Calculated properties

gaseous ZrF3(OH), name: trifluoro(hydroxo)zirconium | binary-encounter-Bethe (BEB) theory on G0W0 levels//ωB97X-D3(BJ) (remark: not checked against measurements) | maximum total electron-impact ionization cross section: 9.34 Å² | electron energy at which the ionization cross section peaks: 108 eV
Si(100)-(2×1), with one H on each dimer atom, band of the rock of CH3 bonded to C (mixed with the N-C stretch of CH3 bonded to N; the higher in wavenumber of 2 such; one mode per cell) at the reacting site after the step Si-H* + Hf(NEtMe)4 → Si-Hf(NEtMe)3* + HNEtMe, 1.2 nm² cell | rev-vdW-DF2 (remark: not checked against measurements; the product may have lower forms) | infrared intensity per cell for polarization perpendicular to the surface: 1.8 km/mol
GaN, Mn_Ga-Be_i associate, charge +2, Cs symmetry, local vibrational mode: the 6th highest of 7, in a phonon gap | r2SCAN meta-GGA (remark: its lab check passed, but had no case like this) | mode frequency (harmonic): 465 cm-1
Hf-O bond breaking by H3PO4(aq) in HfO2 modeled as a Hf(OH)3-OHf(OH)3 cluster, 1 further explicit water, etchant at 1 mol/L, a path on which the metal first binds the new group | ωB97M-V/SMD//B3LYP-D4 (remark: this method missed its lab check; includes the metal's uptake of water; the metal may hold too few waters; forms with a further bridge, which can be much lower, were left out) | electronic energy ΔE of the prereaction complex referenced to the free reactants: -122.1 kJ mol⁻¹ | ΔE‡_el (separated reactants → TS1, Hf-O bond formation): -122.1 kJ mol⁻¹ | ΔEel(INT1, bond intact, new non-aqua ligand on the metal) vs. separated reactants: -182.7 kJ mol⁻¹ | ΔE(TS2, H transfer) relative to separated reactants: -152.1 kJ mol⁻¹ | electronic energy change from separated reactants to the second intermediate, in which the metal has gained a ligand other than water and the bond is still intact: -176.0 kJ mol⁻¹ | relative electronic energy of TS3 (Hf–O bond forming, separated reactants = 0): -159.2 kJ mol⁻¹